Computed values

DFT-r2SCAN predicts that interstitial O near the interface of amorphous SiO2 on amorphous InGaZnO4 (1.2 Å into the amorphous InGaZnO4 from interface 1, bonded to 1 In + 1 O at charge +2, bonded to 2 Ga + 1 In at charge -2) (remark: one site in one model; the glass itself may hold the carrier; the defect moves or rebonds away from this site; not converged with the cell's size; the same calculation in HSE06 missed its lab check) has a (0/-2) charge transition level above the a-InGaZnO4 VBM of 1.01 eV.